Simulation summary

According to r2SCAN meta-GGA, Tc on Hf's site in monoclinic HfO2 in P21/c (net spin 1 μB at charge -2 and 0 μB at charge -3) (remark: one charge is never the lowest (negative U); a lower electronic state was found; the carrier changes its orbital on the way; one vibration describes it poorly; the host also self-traps holes; such barriers missed their lab check, and real ones can be far lower) has a Marcus capture barrier (hole capture at charge -3) of 1.98 eV.
At the HISS level, an As atom occupying a Si lattice site in alpha-quartz SiO2 (net magnetization 0 μB (q = +1), 1 μB (q = 0)) (remark: one charge is never the lowest (negative U); other motions may carry the capture; such barriers missed their lab check, and real ones can be far lower) shows a Marcus capture barrier (electron capture at charge +1) of 0.04 eV.
According to DD-r2SCAN, the Ge–vacancy pair in Si (net magnetization 1 μB (q = +1), 0 μB (q = 0)) (remark: the spin is unsure; a lower electronic state was found; the carrier changes its orbital on the way; from an extrapolated curve; such barriers missed their lab check, and real ones can be far lower) has a Marcus capture barrier (electron capture at charge +1) of 0.16 eV, a classical capture barrier from the configuration-coordinate curves (hole capture at charge 0) of 0.01 eV and a Marcus capture barrier (hole capture at charge 0) of 0.01 eV.
At the r2SCAN meta-GGA level, an interstitial N atom in monoclinic Ga2O3 (spin-polarized, total moment 1 μB at charge state 0 and 0 μB at charge state -1, not the lowest-energy structure but a metastable one at charge state 0) (remark: the carrier changes its orbital on the way; the host also self-traps holes; such barriers missed their lab check, and real ones can be far lower) shows a Marcus capture barrier (hole capture at charge -1) of 0.03 eV.
At the r2SCAN meta-GGA level, an Os atom occupying a Ga lattice site in GaN (net magnetization 0 μB (q = +1), 1 μB (q = 0)) (remark: one charge would lose its carrier to a band; from an extrapolated curve; such barriers missed their lab check, and real ones can be far lower) shows a Marcus capture barrier (electron capture at charge +1) of 0.15 eV and a Marcus capture barrier (hole capture at charge 0) of 1.41 eV.
According to HSE06 hybrid DFT, a Co atom occupying a Si lattice site in zinc-blende Si0.5Ge0.5 (ordered-alloy cell, N↑ − N↓ equivalent to 1 μB with defect charge 0 and 2 μB with defect charge -1) (remark: may be a broken-symmetry spin state; the carrier changes its orbital on the way; such barriers missed their lab check, and real ones can be far lower) has a Marcus capture barrier (electron capture at charge 0) of 1.69 eV and a Marcus capture barrier (hole capture at charge -1) of 0.21 eV.
According to HISS, a Se atom occupying a C lattice site in 4H-SiC (at a hexagonal (h) C lattice site, total spin moment 1 μB in the +1 charge state and 0 μB in the 0 charge state) (remark: such barriers missed their lab check, and real ones can be far lower) has a Marcus capture barrier (electron capture at charge +1) of 0.00 eV.
At the r2SCAN meta-GGA level, antisite N on the Al sublattice in AlN (spin-polarized, total moment 2 μB at charge state -2 and 1 μB at charge state -3, not the lowest-energy structure but a metastable one at charge state -3) (remark: the carrier moves to other atoms on the way, and a lower barrier may exist; such barriers missed their lab check, and real ones can be far lower) shows a Marcus capture barrier (hole capture at charge -3) of 0.99 eV.
According to r2SCAN meta-GGA, a Sn atom occupying a Ga lattice site paired with an O monovacancy in InGaZnO4 in P2/m, #10 (cation-ordered cell, O site with 2 Ga + 2 Zn neighbours and average bond length 1.99 Å, M = 1 μB at charge +2, M = 0 μB at charge +1) (remark: one charge is never the lowest (negative U); the pair isn't bound at some charges; from an extrapolated curve; such barriers missed their lab check, and real ones can be far lower) has a Marcus capture barrier (electron capture at charge +2) of 0.19 eV and a Marcus capture barrier (hole capture at charge +1) of 0.15 eV.
At the HSE06 hybrid DFT level, substitutional N in Ge (spin-polarized, total moment 1 μB at charge state 0 and 0 μB at charge state -1, not the lowest-energy structure but a metastable one at charge state 0) (remark: other motions may carry the capture; from an extrapolated curve; such barriers missed their lab check, and real ones can be far lower) shows a Marcus capture barrier (electron capture at charge 0) of 0.01 eV.
At the r2SCAN meta-GGA level, the N self-interstitial in beta-Si3N4 in P6_3/m, #176 (spin-polarized, total moment 1 μB at charge state 0 and 0 μB at charge state -1, not the lowest-energy structure but a metastable one at charge state 0) (remark: from an extrapolated curve; such barriers missed their lab check, and real ones can be far lower) shows a Marcus capture barrier (electron capture at charge 0) of 0.98 eV, a classical capture barrier from the configuration-coordinate curves (hole capture at charge -1) of 0.00 eV and a Marcus capture barrier (hole capture at charge -1) of 0.01 eV.
At the HISS level, a S atom occupying an O lattice site in c-In2O3 (net magnetization 0 μB (q = +6), 1 μB (q = +5)) (remark: it has rearranged away from the named sites; the same atoms are lower as another defect; one charge is never the lowest (negative U); an unsure charge correction; one vibration describes it poorly; the host also self-traps holes; from an extrapolated curve; such barriers missed their lab check, and real ones can be far lower) shows a Marcus capture barrier (hole capture at charge +5) of 0.10 eV.